Task: estimate the a learned potential, on slabs that it relaxed and DFT didn't result for RhGeTe4 in C2/m.
Answer: Wulff-averaged surface energy from slabs optimized by a machine learning interatomic potential without DFT relaxation 0.50 J m⁻², area fraction of the dominant facet family in the Wulff shape (MLIP-relaxed slabs, no DFT relaxation) 40 %, flatness of the Wulff construction from slabs optimized with a machine-learned interatomic potential and not with DFT 2.02, Wulff shape elongation (MLIP-relaxed slabs, no DFT relaxation) 1.08 and Wulff particle sphericity Ψ (surface slabs relaxed by a machine-learning force field, not DFT) 0.84

Q: What does a learned potential, on slabs that it relaxed and DFT didn't give for Hf₂Co₃Ni₄ in C2/m?
A: The Wulff-averaged surface energy from slabs optimized by a machine learning interatomic potential without DFT relaxation is 2.69 J m⁻², the area fraction of the dominant facet family in the Wulff shape (MLIP-relaxed slabs, no DFT relaxation) is 11 %, the flatness of the Wulff construction from slabs optimized with a machine-learned interatomic potential and not with DFT is 1.006, the Wulff shape elongation (MLIP-relaxed slabs, no DFT relaxation) is 1.01 and the Wulff particle sphericity Ψ (surface slabs relaxed by a machine-learning force field, not DFT) is 0.98.

Q: What does a learned potential, on slabs that it relaxed and DFT didn't give for CuGePSe in Pca2₁?
A: The Wulff-averaged surface energy from slabs optimized by a machine learning interatomic potential without DFT relaxation is 0.62 J m⁻², the area fraction of the dominant facet family in the Wulff shape (MLIP-relaxed slabs, no DFT relaxation) is 46 %, the flatness of the Wulff construction from slabs optimized with a machine-learned interatomic potential and not with DFT is 1.606, the Wulff shape elongation (MLIP-relaxed slabs, no DFT relaxation) is 1.22 and the Wulff particle sphericity Ψ (surface slabs relaxed by a machine-learning force field, not DFT) is 0.84.

Task: estimate the a learned potential, on slabs that it relaxed and DFT didn't result for Ba2Ag2Te3 in C2/m.
Answer: Wulff-averaged surface energy from slabs optimized by a machine learning interatomic potential without DFT relaxation 0.42 J m⁻², area fraction of the dominant facet family in the Wulff shape (MLIP-relaxed slabs, no DFT relaxation) 31 %, flatness of the Wulff construction from slabs optimized with a machine-learned interatomic potential and not with DFT 1.08, Wulff shape elongation (MLIP-relaxed slabs, no DFT relaxation) 1.12 and Wulff particle sphericity Ψ (surface slabs relaxed by a machine-learning force field, not DFT) 0.899

Q: What does a learned potential, on slabs that it relaxed and DFT didn't give for Lu3AlO6 in Cmc21?
A: The Wulff-averaged surface energy from slabs optimized by a machine learning interatomic potential without DFT relaxation is 1.49 J m⁻², the area fraction of the dominant facet family in the Wulff shape (MLIP-relaxed slabs, no DFT relaxation) is 40 %, the flatness of the Wulff construction from slabs optimized with a machine-learned interatomic potential and not with DFT is 1.16, the Wulff shape elongation (MLIP-relaxed slabs, no DFT relaxation) is 1.32 and the Wulff particle sphericity Ψ (surface slabs relaxed by a machine-learning force field, not DFT) is 0.90.

Q: What does a learned potential, on slabs that it relaxed and DFT didn't give for Zr₂Fe₃Si in P6₃/mmc?
A: The Wulff-averaged surface energy from slabs optimized by a machine learning interatomic potential without DFT relaxation is 2.67 J m⁻², the area fraction of the dominant facet family in the Wulff shape (MLIP-relaxed slabs, no DFT relaxation) is 21 %, the flatness of the Wulff construction from slabs optimized with a machine-learned interatomic potential and not with DFT is 1.01, the Wulff shape elongation (MLIP-relaxed slabs, no DFT relaxation) is 1 and the Wulff particle sphericity Ψ (surface slabs relaxed by a machine-learning force field, not DFT) is 0.99.

Task: estimate the a learned potential, on slabs that it relaxed and DFT didn't result for NiAs2O6 in P-31m.
Answer: Wulff-averaged surface energy from slabs optimized by a machine learning interatomic potential without DFT relaxation 1.25 J m⁻², area fraction of the dominant facet family in the Wulff shape (MLIP-relaxed slabs, no DFT relaxation) 40 %, flatness of the Wulff construction from slabs optimized with a machine-learned interatomic potential and not with DFT 1.6, Wulff shape elongation (MLIP-relaxed slabs, no DFT relaxation) 1 and Wulff particle sphericity Ψ (surface slabs relaxed by a machine-learning force field, not DFT) 0.92

Q: What does a learned potential, on slabs that it relaxed and DFT didn't give for Sr₃Sc₄O₉ in R3?
A: The Wulff-averaged surface energy from slabs optimized by a machine learning interatomic potential without DFT relaxation is 1.24 J m⁻², the area fraction of the dominant facet family in the Wulff shape (MLIP-relaxed slabs, no DFT relaxation) is 56 %, the flatness of the Wulff construction from slabs optimized with a machine-learned interatomic potential and not with DFT is 1, the Wulff shape elongation (MLIP-relaxed slabs, no DFT relaxation) is 1.08 and the Wulff particle sphericity Ψ (surface slabs relaxed by a machine-learning force field, not DFT) is 0.917.

Q: What does a learned potential, on slabs that it relaxed and DFT didn't give for Sc8Te3 in C2/m?
A: The Wulff-averaged surface energy from slabs optimized by a machine learning interatomic potential without DFT relaxation is 1.22 J m⁻², the area fraction of the dominant facet family in the Wulff shape (MLIP-relaxed slabs, no DFT relaxation) is 12 %, the flatness of the Wulff construction from slabs optimized with a machine-learned interatomic potential and not with DFT is 1.02, the Wulff shape elongation (MLIP-relaxed slabs, no DFT relaxation) is 1.09 and the Wulff particle sphericity Ψ (surface slabs relaxed by a machine-learning force field, not DFT) is 0.96.

Q: What does a learned potential, on slabs that it relaxed and DFT didn't give for Bi5S7 in C2/m?
A: The Wulff-averaged surface energy from slabs optimized by a machine learning interatomic potential without DFT relaxation is 0.39 J m⁻², the area fraction of the dominant facet family in the Wulff shape (MLIP-relaxed slabs, no DFT relaxation) is 22 %, the flatness of the Wulff construction from slabs optimized with a machine-learned interatomic potential and not with DFT is 1.226, the Wulff shape elongation (MLIP-relaxed slabs, no DFT relaxation) is 1.06 and the Wulff particle sphericity Ψ (surface slabs relaxed by a machine-learning force field, not DFT) is 0.94.

Task: estimate the a learned potential, on slabs that it relaxed and DFT didn't result for Sc3Fe2Si3 in Cmcm.
Answer: Wulff-averaged surface energy from slabs optimized by a machine learning interatomic potential without DFT relaxation 2.02 J m⁻², area fraction of the dominant facet family in the Wulff shape (MLIP-relaxed slabs, no DFT relaxation) 20 %, flatness of the Wulff construction from slabs optimized with a machine-learned interatomic potential and not with DFT 1.214, Wulff shape elongation (MLIP-relaxed slabs, no DFT relaxation) 1.09 and Wulff particle sphericity Ψ (surface slabs relaxed by a machine-learning force field, not DFT) 0.95

Q: What does a learned potential, on slabs that it relaxed and DFT didn't give for La₂Zn₅Sn in Cmcm?
A: The Wulff-averaged surface energy from slabs optimized by a machine learning interatomic potential without DFT relaxation is 1.24 J m⁻², the area fraction of the dominant facet family in the Wulff shape (MLIP-relaxed slabs, no DFT relaxation) is 39 %, the flatness of the Wulff construction from slabs optimized with a machine-learned interatomic potential and not with DFT is 1.06, the Wulff shape elongation (MLIP-relaxed slabs, no DFT relaxation) is 1.01 and the Wulff particle sphericity Ψ (surface slabs relaxed by a machine-learning force field, not DFT) is 0.96.

Q: What does a learned potential, on slabs that it relaxed and DFT didn't give for BiCuSe in Pnma?
A: The Wulff-averaged surface energy from slabs optimized by a machine learning interatomic potential without DFT relaxation is 0.48 J m⁻², the area fraction of the dominant facet family in the Wulff shape (MLIP-relaxed slabs, no DFT relaxation) is 15 %, the flatness of the Wulff construction from slabs optimized with a machine-learned interatomic potential and not with DFT is 1.106, the Wulff shape elongation (MLIP-relaxed slabs, no DFT relaxation) is 1.07 and the Wulff particle sphericity Ψ (surface slabs relaxed by a machine-learning force field, not DFT) is 0.97.

Q: What does a learned potential, on slabs that it relaxed and DFT didn't give for Cs2CoO3 in Cmce?
A: The Wulff-averaged surface energy from slabs optimized by a machine learning interatomic potential without DFT relaxation is 0.29 J m⁻², the area fraction of the dominant facet family in the Wulff shape (MLIP-relaxed slabs, no DFT relaxation) is 42 %, the flatness of the Wulff construction from slabs optimized with a machine-learned interatomic potential and not with DFT is 1.42, the Wulff shape elongation (MLIP-relaxed slabs, no DFT relaxation) is 1.27 and the Wulff particle sphericity Ψ (surface slabs relaxed by a machine-learning force field, not DFT) is 0.84.

Q: What does a learned potential, on slabs that it relaxed and DFT didn't give for Sc₃InO₆ in R3̄?
A: The Wulff-averaged surface energy from slabs optimized by a machine learning interatomic potential without DFT relaxation is 1.55 J m⁻², the area fraction of the dominant facet family in the Wulff shape (MLIP-relaxed slabs, no DFT relaxation) is 35 %, the flatness of the Wulff construction from slabs optimized with a machine-learned interatomic potential and not with DFT is 1.06, the Wulff shape elongation (MLIP-relaxed slabs, no DFT relaxation) is 1 and the Wulff particle sphericity Ψ (surface slabs relaxed by a machine-learning force field, not DFT) is 0.925.

Q: What does a learned potential, on slabs that it relaxed and DFT didn't give for Li₂GeOS₂ in Cmc2₁?
A: The Wulff-averaged surface energy from slabs optimized by a machine learning interatomic potential without DFT relaxation is 0.37 J m⁻², the area fraction of the dominant facet family in the Wulff shape (MLIP-relaxed slabs, no DFT relaxation) is 45 %, the flatness of the Wulff construction from slabs optimized with a machine-learned interatomic potential and not with DFT is 1.953, the Wulff shape elongation (MLIP-relaxed slabs, no DFT relaxation) is 1.58 and the Wulff particle sphericity Ψ (surface slabs relaxed by a machine-learning force field, not DFT) is 0.80.

Q: What does a learned potential, on slabs that it relaxed and DFT didn't give for La₂NiOsO₆ in R3̄?
A: The Wulff-averaged surface energy from slabs optimized by a machine learning interatomic potential without DFT relaxation is 1.512 J m⁻², the area fraction of the dominant facet family in the Wulff shape (MLIP-relaxed slabs, no DFT relaxation) is 28 %, the flatness of the Wulff construction from slabs optimized with a machine-learned interatomic potential and not with DFT is 1.06, the Wulff shape elongation (MLIP-relaxed slabs, no DFT relaxation) is 1 and the Wulff particle sphericity Ψ (surface slabs relaxed by a machine-learning force field, not DFT) is 0.96.

Q: What does a learned potential, on slabs that it relaxed and DFT didn't give for LaMg₂Ni₉ in R3̄m?
A: The Wulff-averaged surface energy from slabs optimized by a machine learning interatomic potential without DFT relaxation is 1.95 J m⁻², the area fraction of the dominant facet family in the Wulff shape (MLIP-relaxed slabs, no DFT relaxation) is 28 %, the flatness of the Wulff construction from slabs optimized with a machine-learned interatomic potential and not with DFT is 1, the Wulff shape elongation (MLIP-relaxed slabs, no DFT relaxation) is 1.04 and the Wulff particle sphericity Ψ (surface slabs relaxed by a machine-learning force field, not DFT) is 0.98.

Q: What does a learned potential, on slabs that it relaxed and DFT didn't give for ordered GaSb₀.₇₅As₀.₂₅ in P4̄3m?
A: The Wulff-averaged surface energy from slabs optimized by a machine learning interatomic potential without DFT relaxation is 0.73 J m⁻², the area fraction of the dominant facet family in the Wulff shape (MLIP-relaxed slabs, no DFT relaxation) is 92 %, the flatness of the Wulff construction from slabs optimized with a machine-learned interatomic potential and not with DFT is 1, the Wulff shape elongation (MLIP-relaxed slabs, no DFT relaxation) is 1 and the Wulff particle sphericity Ψ (surface slabs relaxed by a machine-learning force field, not DFT) is 0.92.

Q: What does a learned potential, on slabs that it relaxed and DFT didn't give for Hf₂PbC MAX phase?
A: The Wulff-averaged surface energy from slabs optimized by a machine learning interatomic potential without DFT relaxation is 1.93 J m⁻², the area fraction of the dominant facet family in the Wulff shape (MLIP-relaxed slabs, no DFT relaxation) is 36 %, the flatness of the Wulff construction from slabs optimized with a machine-learned interatomic potential and not with DFT is 1.039, the Wulff shape elongation (MLIP-relaxed slabs, no DFT relaxation) is 1 and the Wulff particle sphericity Ψ (surface slabs relaxed by a machine-learning force field, not DFT) is 0.94.

Q: What does a learned potential, on slabs that it relaxed and DFT didn't give for In₄AsTe₃ in I4/mmm (face: (0 0 1))?
A: The Wulff-averaged surface energy from slabs optimized by a machine learning interatomic potential without DFT relaxation is 0.41 J m⁻², the area fraction of the dominant facet family in the Wulff shape (MLIP-relaxed slabs, no DFT relaxation) is 44 %, the flatness of the Wulff construction from slabs optimized with a machine-learned interatomic potential and not with DFT is 1, the Wulff shape elongation (MLIP-relaxed slabs, no DFT relaxation) is 1.07, the Wulff particle sphericity Ψ (surface slabs relaxed by a machine-learning force field, not DFT) is 0.93 and the Wulff area fraction of {001} from slabs relaxed with a machine-learned potential and not with DFT is 14.5 %.

Task: estimate the a learned potential, on slabs that it relaxed and DFT didn't result for Ba₂ZnSb₂ in Ibam.
Answer: Wulff-averaged surface energy from slabs optimized by a machine learning interatomic potential without DFT relaxation 0.54 J m⁻², area fraction of the dominant facet family in the Wulff shape (MLIP-relaxed slabs, no DFT relaxation) 32 %, flatness of the Wulff construction from slabs optimized with a machine-learned interatomic potential and not with DFT 1.25, Wulff shape elongation (MLIP-relaxed slabs, no DFT relaxation) 1.16 and Wulff particle sphericity Ψ (surface slabs relaxed by a machine-learning force field, not DFT) 0.90

Task: estimate the a learned potential, on slabs that it relaxed and DFT didn't result for V₅GaC₂ in P6₃/mmc.
Answer: Wulff-averaged surface energy from slabs optimized by a machine learning interatomic potential without DFT relaxation 2.88 J m⁻², area fraction of the dominant facet family in the Wulff shape (MLIP-relaxed slabs, no DFT relaxation) 30 %, flatness of the Wulff construction from slabs optimized with a machine-learned interatomic potential and not with DFT 1, Wulff shape elongation (MLIP-relaxed slabs, no DFT relaxation) 1.08 and Wulff particle sphericity Ψ (surface slabs relaxed by a machine-learning force field, not DFT) 0.95

Task: estimate the a learned potential, on slabs that it relaxed and DFT didn't result for Ca2Bi2Se5 in Pnma.
Answer: Wulff-averaged surface energy from slabs optimized by a machine learning interatomic potential without DFT relaxation 0.41 J m⁻², area fraction of the dominant facet family in the Wulff shape (MLIP-relaxed slabs, no DFT relaxation) 52 %, flatness of the Wulff construction from slabs optimized with a machine-learned interatomic potential and not with DFT 1.21, Wulff shape elongation (MLIP-relaxed slabs, no DFT relaxation) 1.017 and Wulff particle sphericity Ψ (surface slabs relaxed by a machine-learning force field, not DFT) 0.85

Q: What does a learned potential, on slabs that it relaxed and DFT didn't give for Cs₂RuO₄ in Pnma?
A: The Wulff-averaged surface energy from slabs optimized by a machine learning interatomic potential without DFT relaxation is 0.29 J m⁻², the area fraction of the dominant facet family in the Wulff shape (MLIP-relaxed slabs, no DFT relaxation) is 22 %, the flatness of the Wulff construction from slabs optimized with a machine-learned interatomic potential and not with DFT is 1.11, the Wulff shape elongation (MLIP-relaxed slabs, no DFT relaxation) is 1.04 and the Wulff particle sphericity Ψ (surface slabs relaxed by a machine-learning force field, not DFT) is 0.962.

Q: What does a learned potential, on slabs that it relaxed and DFT didn't give for LaWBO₆ in P2₁?
A: The Wulff-averaged surface energy from slabs optimized by a machine learning interatomic potential without DFT relaxation is 0.91 J m⁻², the area fraction of the dominant facet family in the Wulff shape (MLIP-relaxed slabs, no DFT relaxation) is 31 %, the flatness of the Wulff construction from slabs optimized with a machine-learned interatomic potential and not with DFT is 1.05, the Wulff shape elongation (MLIP-relaxed slabs, no DFT relaxation) is 1.3 and the Wulff particle sphericity Ψ (surface slabs relaxed by a machine-learning force field, not DFT) is 0.904.

Q: What does a learned potential, on slabs that it relaxed and DFT didn't give for MgSn₂O₅ in Cmcm?
A: The Wulff-averaged surface energy from slabs optimized by a machine learning interatomic potential without DFT relaxation is 1.23 J m⁻², the area fraction of the dominant facet family in the Wulff shape (MLIP-relaxed slabs, no DFT relaxation) is 46 %, the flatness of the Wulff construction from slabs optimized with a machine-learned interatomic potential and not with DFT is 1.39, the Wulff shape elongation (MLIP-relaxed slabs, no DFT relaxation) is 1.06 and the Wulff particle sphericity Ψ (surface slabs relaxed by a machine-learning force field, not DFT) is 0.898.

Task: estimate the a learned potential, on slabs that it relaxed and DFT didn't result for ScZr₆N₈ in Fm3̄m.
Answer: Wulff-averaged surface energy from slabs optimized by a machine learning interatomic potential without DFT relaxation 1.80 J m⁻², area fraction of the dominant facet family in the Wulff shape (MLIP-relaxed slabs, no DFT relaxation) 93.9 %, flatness of the Wulff construction from slabs optimized with a machine-learned interatomic potential and not with DFT 1, Wulff shape elongation (MLIP-relaxed slabs, no DFT relaxation) 1 and Wulff particle sphericity Ψ (surface slabs relaxed by a machine-learning force field, not DFT) 0.82

Q: What does a learned potential, on slabs that it relaxed and DFT didn't give for RbNaTe₅ in Cm?
A: The Wulff-averaged surface energy from slabs optimized by a machine learning interatomic potential without DFT relaxation is 0.25 J m⁻², the area fraction of the dominant facet family in the Wulff shape (MLIP-relaxed slabs, no DFT relaxation) is 51 %, the flatness of the Wulff construction from slabs optimized with a machine-learned interatomic potential and not with DFT is 1.05, the Wulff shape elongation (MLIP-relaxed slabs, no DFT relaxation) is 1.3 and the Wulff particle sphericity Ψ (surface slabs relaxed by a machine-learning force field, not DFT) is 0.90.

Q: What does a learned potential, on slabs that it relaxed and DFT didn't give for LiFe₂P₂ in I4/mmm?
A: The Wulff-averaged surface energy from slabs optimized by a machine learning interatomic potential without DFT relaxation is 1.34 J m⁻², the area fraction of the dominant facet family in the Wulff shape (MLIP-relaxed slabs, no DFT relaxation) is 32 %, the flatness of the Wulff construction from slabs optimized with a machine-learned interatomic potential and not with DFT is 2.09, the Wulff shape elongation (MLIP-relaxed slabs, no DFT relaxation) is 1 and the Wulff particle sphericity Ψ (surface slabs relaxed by a machine-learning force field, not DFT) is 0.88.

Task: estimate the a learned potential, on slabs that it relaxed and DFT didn't result for Cu₂GaBSe₄ in I4̄.
Answer: Wulff-averaged surface energy from slabs optimized by a machine learning interatomic potential without DFT relaxation 0.56 J m⁻², area fraction of the dominant facet family in the Wulff shape (MLIP-relaxed slabs, no DFT relaxation) 43 %, flatness of the Wulff construction from slabs optimized with a machine-learned interatomic potential and not with DFT 1, Wulff shape elongation (MLIP-relaxed slabs, no DFT relaxation) 1.23 and Wulff particle sphericity Ψ (surface slabs relaxed by a machine-learning force field, not DFT) 0.924

Q: What does a learned potential, on slabs that it relaxed and DFT didn't give for Ni₃AlO₆ in P2₁/m?
A: The Wulff-averaged surface energy from slabs optimized by a machine learning interatomic potential without DFT relaxation is 1.167 J m⁻², the area fraction of the dominant facet family in the Wulff shape (MLIP-relaxed slabs, no DFT relaxation) is 48 %, the flatness of the Wulff construction from slabs optimized with a machine-learned interatomic potential and not with DFT is 1.1, the Wulff shape elongation (MLIP-relaxed slabs, no DFT relaxation) is 1.09 and the Wulff particle sphericity Ψ (surface slabs relaxed by a machine-learning force field, not DFT) is 0.88.